Crystal & Space group & Case & Theory & Remark & Result \\
\hline
orthorhombic sulfuryl chloride & No. 43 & at a pressure of 6 GPa & PET-OMat-S+D3(BJ) (machine-learned potential) & without LO-TO splitting & top optical phonon 1351 cm-1 \\
hexagonal In1 Pd1 & No. 194 & - & PBEsol & - & lowest optical phonon at the zone centre (negative if imaginary) 126.2 cm⁻¹ \\
orthorhombic As1 S2 Sc3 & No. 71 & - & LDA & doubtful: it includes the strain energy of another functional's geometry & energy of formation -1.91 eV/atom \\
cubic Cr1 Mn2 Sn1 & No. 216 & - & HSE06 & - & net moment 3.28 μB/atom \\